When a Zn atom (bonded to 5 O at 1.97 to 2.20 Å) (the lower in coupling of 2 such) in amorphous form of InGaZnO4 (melt-quench model no. 7, without defects) is calculated with HSE06 on r2SCAN geometries (remark: such values missed their lab check; a learned potential made the glass), the quadrupole coupling C_Q of ⁶⁷Zn is 11.4 MHz.